DFT results

## O3* dissociation to O2* + O* on C2H5/Ru(0001) with 2.9 C2H5 species/nm², 1.02 nm² surface supercell
harmonic transition-state theory on rev-vdW-DF2 results
remark: this method missed its lab check on clean surfaces' barriers; an adsorbed state may be short-lived; it may split as it lands; the layer rearranges into a higher form than its reference, and a lower one may exist; the search may have missed a lower arrangement of the layer; no saddle, as the path falls straight to the products; may be too fast, as any rise to the separated fragments isn't counted; a reactant or product has no intact minimum
log10 of the reverse rate constant in s⁻¹ at 300 °C, per site at unit coverages: -17.1

## transfer of one hydrogen atom from H2O* to the surface, leaving OH*, on Mo(321) initially covered with 2.4 Cp rings/nm², 1.67 nm² surface supercell
harmonic transition-state theory on RPBE//rev-vdW-DF2 results
remark: the layer rearranges into a lower form than its reference; the layer has a lower arrangement that the search missed
log10 of the reverse rate constant in s⁻¹ at 300 °C, per site at unit coverages: -4.3